{"formula": "Bi4PO4Cl (010)", "sg": "C2/m", "case": "slab thickness = 7.7 Å", "xc": "GGA-PBEsol", "calculated band gap [eV]": 1.01}
{"formula": "B2NP", "sg": "R3m", "xc": "HSE06@PBE", "calculated band gap [eV]": 1.03}
{"formula": "CuOsZr2", "sg": "P4/mmm", "xc": "GGA-PBEsol", "calculated band gap [eV]": 0.00}
{"formula": "GaAl5P2As3Sb", "sg": "Cm", "xc": "HSE06@PBE", "calculated band gap [eV]": 1.58}
{"formula": "TaNbWSe6", "sg": "Cm", "xc": "PBE+D3(BJ)", "calculated band gap [eV]": 0.00}
{"formula": "Ti2PbSrO6", "sg": "Fm-3m", "expt.": "Pb0.5Sr0.5TiO3 (alloy): optical gap 3.55 eV (film)", "xc": "HSE", "calculated band gap [eV]": 3.35}
{"formula": "Bi2O2Se (100)", "sg": "I4/mmm", "case": "slab thickness = 7.7 Å", "xc": "GGA-PBEsol", "calculated band gap [eV]": 1.42}
{"formula": "ordered CdTe0.75Se0.25", "sg": "P-43m", "xc": "r2SCAN+rVV10", "calculated band gap [eV]": 1.13}